Simulation summary

According to r2SCAN, Ge-site Nb in rutile germanium(IV) oxide (space group P4_2/mnm, no. 136) has a net atomic charge of Nb from Bader analysis, defect charge state +1 of 2.96 e.